First-principles data

HgSn2PbTe4 (space group Cmmm); PBEsol; density of electronic states g(E) within roughly 0.2 eV on either side of the Fermi level 0.272 states/eV per atom
Ni4Au5Pd (space group Cmmm); HSE06; density of electronic states g(E) within roughly 0.2 eV on either side of the Fermi level 0.222 states/eV per atom; spin polarization ratio near the Fermi energy -10.73 %; largest single-site spin moment (m_max) 1.029 μ_B